DFT results

## clean RuAl(110) surface, surface Ru atom (bonded to H, 6 Al and 4 Ru, and to C and Pt of the adsorbate; 0.3 Å above the adsorbate-free surface's top heavy atom) beside intact adsorbed Pt(MeCp)Me3, at a coverage of 1.00/nm²
PBEsol ΔSCF on r2SCAN+rVV10 geometries results
remark: its lab check passed, but had no case like this; partly dissociated, with a bond stretched by over 18%; at best metastable, as a reacted form is lower
ruthenium 3d5/2 core-electron binding energy shift (ΔCEBE) from the same level in the substrate: 0.34 eV